Crystal & Symmetry & Theory & Result \\
\hline
CaCd$_{2}$Cs$_{2}$Te$_{4}$ & C2/m & MACE-MPA-0 (machine-learned potential) & isotropic shear modulus μ (Hill approximation) 9.31 GPa; Young's modulus (Voigt–Reuss–Hill average) 23.18 GPa; polycrystalline Poisson's ratio ν (Hill average) 0.245; longitudinal sound velocity v$_{l}$ (polycrystalline) 2.397 km s⁻¹; shear sound speed (polycrystalline) 1.394 km s⁻¹; Debye characteristic temperature from elastic data 134.5 K \\
Cu$_{4}$Ge$_{2}$S$_{3}$Se$_{5}$Zn$_{2}$ & P1 & DFT (PBEsol) & isotropic shear modulus μ (Hill approximation) 31.52 GPa; Young's modulus (Voigt–Reuss–Hill average) 82.88 GPa; frequency of the highest optical mode at Γ in the computed cell 351.1 1/cm; polycrystalline Poisson's ratio ν (Hill average) 0.315; longitudinal sound velocity v$_{l}$ (polycrystalline) 4.701 km s⁻¹; shear sound speed (polycrystalline) 2.446 km s⁻¹ \\
Co$_{2}$HfTiW$_{2}$ & Imm2 & PET-OMat-S (machine-learned potential) & isotropic shear modulus μ (Hill approximation) 76.60 GPa; Young's modulus (Voigt–Reuss–Hill average) 204.1 GPa; polycrystalline Poisson's ratio ν (Hill average) 0.332; longitudinal sound velocity v$_{l}$ (polycrystalline) 4.882 km s⁻¹; shear sound speed (polycrystalline) 2.446 km s⁻¹; Debye characteristic temperature from elastic data 328.4 K \\
Zn4AlGa3P4O4 & P1 & MACE-MPA-0 (machine-learned potential) & isotropic shear modulus μ (Hill approximation) 36.19 GPa; Young's modulus (Voigt–Reuss–Hill average) 96.34 GPa; frequency of the highest optical mode at Γ in the computed cell 593.7 1/cm; mixing energy relative to ZnGaPO and ZnAlPO in the Pca21 structure 0.983 meV per atom; polycrystalline Poisson's ratio ν (Hill average) 0.331; longitudinal sound velocity v$_{l}$ (polycrystalline) 5.652 km s⁻¹ \\
AgSnCl3 & P1 & DFT (PBEsol) & isotropic shear modulus μ (Hill approximation) 2.84 GPa; Young's modulus (Voigt–Reuss–Hill average) 7.99 GPa; polycrystalline Poisson's ratio ν (Hill average) 0.406; longitudinal sound velocity v$_{l}$ (polycrystalline) 2.224 km s⁻¹; shear sound speed (polycrystalline) 0.884 km s⁻¹ \\
Ga$_{2}$MnNi$_{3}$ & P-3m1 & SevenNet-0 (machine-learned potential) & isotropic shear modulus μ (Hill approximation) 31.44 GPa; Young's modulus (Voigt–Reuss–Hill average) 87.95 GPa; C$_{11}$ 210.4 GPa; C$_{12}$ 136.6 GPa; C$_{13}$ 91.60 GPa; C$_{33}$ 242.7 GPa \\
Mo3SSe5 & P3m1 & rVV10 & isotropic shear modulus μ (Hill approximation) 27.75 GPa; Young's modulus (Voigt–Reuss–Hill average) 69.85 GPa; C$_{11}$ 146.8 GPa; C$_{12}$ 9.14 GPa; C$_{13}$ 29.67 GPa; C$_{33}$ 48.57 GPa \\
Ca$_{4}$O$_{13}$Sc$_{6}$ & I-43m & rigid-ion Morse (force field) & isotropic shear modulus μ (Hill approximation) 15.05 GPa; Young's modulus (Voigt–Reuss–Hill average) 42.18 GPa; C$_{11}$ 86.21 GPa; C$_{12}$ 63.92 GPa; C$_{44}$ 18.40 GPa; polycrystalline Poisson's ratio ν (Hill average) 0.402 \\